{"formula": "bare W(110) against amorphous Si3N4 having 4.3 NH2 and 4.3 NH sites per nm²", "case": "initial uptake of bis(cyclopentadienyl)dihydridomolybdenum after the inhibitor aniline (100 Pa; a layer with a one-molecule gap in each cell wherever it stays), 10 Pa precursor partial pressure", "xc": "transition-state theory on rev-vdW-DF2//r²SCAN+rVV10 (no better than guessing on published processes)", "remark": "this method missed its lab check on sticking probabilities; first steps on ideal surfaces, not a film's selectivity; one patch of a glass that a learned potential made; the slab has a lower form; this approach missed its lab check on selectivity; uptake on W(110) may be too high", "log10 of the uptake rate on W(110) over that on Si3N4 (150 °C)": 21.3, "log10 of the uptake rate on W(110) over that on Si3N4 (250 °C)": 18.3, "log10 of the uptake rate on W(110) over that on Si3N4 (350 °C)": 16.2}